Simulation summary

Crystal; Space group; Case; Theory; Remark; Result; experimental value
Cd₂SnSe₂Te; I4/mmm, no. 139; -; LDA; -; "lattice constant a 4.154 Å; lattice constant c 17.13 Å; density 7.067 g/cm³; mean distance to the nearest neighbour 2.777 Å"; -
Zn₂GeP₂Cl₂; C2, no. 5; -; PBE; -; electron effective mass 0.42 electron masses; -
ordered Ge₀.₁₂₅Si₀.₈₇₅C; R3m, no. 160; +1.6% biaxial strain in the (0001) plane, other dimensions held; r2SCAN+rVV10; -; electron effective mass 0.44 electron masses; -
SrPbTi2O6; I-42m; +1.5% biaxial strain in the (001) plane; PET-OMAD-S (machine-learned potential); doubtful; "energy relative to the unstrained cell 4.512 meV/atom; mean in-plane stress, positive in tension 4.297 GPa"; -
ordered Zn₀.₅Cd₀.₅Te; P4/mmm, no. 123; -; r2SCAN; -; "lattice constant a 4.191 Å; lattice constant c 5.941 Å; density 6.889 g/cm³; mean distance to the nearest neighbour 2.964 Å"; -
PbSn₃O₄; Cm, no. 8; at 2 GPa; rev-vdW-DF2; -; hole mass (harmonic mean over directions) 1.252 m_e; -
CdSnS₂; P4mm, no. 99; -; PBE; doubtful: it includes the strain energy of another functional's geometry; formation energy -0.25 eV per atom; -
BaScInSi₂; Cmmm, no. 65; +2.4% biaxial strain in the (001) plane, other dimensions held; r2SCAN; -; density of states within about 0.2 eV of the Fermi level 0.457 states/eV per atom; -
PbSiCO; P3m1, no. 156; -; rev-vdW-DF2; -; formation energy -0.47 eV per atom; -
Pd₂Au; Cmcm, no. 63; at 8 GPa; optB88-vdW; -; density of states within about 0.2 eV of the Fermi level 1.199 states/eV per atom; -
W2Mo2S7Se; Pm; -3% uniaxial strain along [010]; PBE+D3(BJ); -; "longest distance from W to its first shell of neighbours 2.515 Å; mean transverse strain 0.497 %"; -
Al₄NAs₃; Pmm2, no. 25; -; PBEsol; -; volume 19.0 Å³ per atom; -
wurtzite zinc monosulfide; P6₃mc, no. 186; -; HSE06@PBE; -; calculated band gap 3.22 eV; band gap = 3.91 eV (2H, 2 K, gap at Gamma)
AlB5N6; Amm2; at 1 GPa; rev-vdW-DF2; -; "lattice constant a 6.263 Å; lattice constant b 2.592 Å; lattice constant c 13.76 Å; density 2.454 g/cm³; mean distance to the nearest neighbour 1.476 Å; shortest distance from B to its first shell of neighbours 1.377 Å"; -
TiSeTe; -; sheet; PBEsol; doubtful; work function 5.04 eV; -
SnPbSeTe; R3m; -; r2SCAN; -; calculated band gap 0.48 eV; -
In₂AlSbAs₂; P3m1, no. 156; -; PET-OMAD-S (machine-learned potential); -; elastic constant C44 22.15 GPa; -
Hf₂Si₂PI; P4mm, no. 99; -; WC; doubtful; density of states within about 0.2 eV of the Fermi level 0.188 states/eV per atom; -
ordered Zr₀.₂₅Ti₀.₇₅O₂; P2/m, no. 10; -3% biaxial strain in the (100) plane; GFN1-xTB (tight binding); -; "hole mass (harmonic mean over directions) 1.066 m_e; energy relative to the unstrained cell 13.13 meV/atom; mean in-plane stress, positive in tension -7.118 GPa"; -
Na₂PbSiO₄; Pmmm, no. 47; -; SevenNet-0 (machine-learned potential); doubtful: it includes the strain energy of another functional's geometry; formation energy -1.51 eV per atom; -
TaNbCN; Pmm2, no. 25; -; r2SCAN; -; bulk modulus 313 GPa; -
Mg2Zn3O5; Imm2; -; LDA; -; calculated smallest direct gap 1.590 eV; Zn0.6Mg0.4O (alloy, wurtzite, P63mc): optical gap = 4.35 eV (film, 298 K, direct-gap plot, excitonic edge, barrier layer, optical transmittance)
TaZrC; P3m1, no. 156; -; PET-OMat-S (machine-learned potential); -; lowest optical phonon at the zone centre (negative if imaginary) 24.87 cm⁻¹; -
YSc₂In₃N₆; Cm, no. 8; -1.2% biaxial strain in the (001) plane; PBE; -; "longest distance from In to its first shell of neighbours 2.442 Å; strain normal to the (001) plane 1.170 %"; -